First-principles data

| Formula | Symmetry | Theory | Result |
|---|---|---|---|
| Sc5Hf5Si6 | Amm2 | r2SCAN | cell volume per atom 18.6 A^3/atom |
| Ga2HfO5 | P21/c | r2SCAN | E_f -2.67 eV per atom |
| Ti4Fe4Rh3Sn4 | P-43m | r2SCAN | cell volume per atom 15.8 A^3/atom |
| Zn2FeScO5 | P63mc | r2SCAN+U | mass density 4.97 g/cc |